Ti2ScN3 (space group C2/m, monoclinic), (131) surface by r2SCAN -> surface energy per unit area 1.47 J/m^2